First-principles data

RuCuAl (P-3m1)
functional: SevenNet-0 (machine-learned potential)
bulk elastic modulus: 170 GPa